## CePr3N4 in #65
r2SCAN meta-GGA results
site moments without the 4f moments of Pr (Ce): 0.42 μB